{"compound": "Cd2HgZnS3Se", "space_group": "Pm", "method": "DFT (PBEsol)", "incompressibility [GPa]": 61}
{"compound": "Ca2Fe3CoSi4", "space_group": "C222", "method": "DFT (PBEsol)", "incompressibility [GPa]": 119}
{"compound": "TiVC", "space_group": "I-42d", "method": "DFT (PBEsol)", "incompressibility [GPa]": 226}
{"compound": "Ti3S", "space_group": "Cmcm", "method": "DFT (PBEsol)", "incompressibility [GPa]": 153}